Computed values

Compound  Case  Theory  Shortest niobium–molybdenum distance [Å]  Energy required to deform the sheet [eV]
single Nb atom on free-standing monolayer 1H-MoS2 with one S of the top layer substituted by O  at the saddle point for penetration through the sheet  r2SCAN+rVV10  2.52  7.73